Simulation summary

Formula & Symmetry & Case & Method & Remark & Result \\
\hline
GaAlP$_{2}$ & R3m, No. 160 & +1.5% biaxial strain in the (0001) plane & N12 & - & volume 20.2 Å³/atom \\
Sc4SnC2Sb & P-6m2 & - & DFT (PBEsol) & doubtful: the average over energy may be far from the value at the Fermi level itself, and can even change the other way & density of states within about 0.2 eV of the Fermi level 0.365 states/eV per atom \\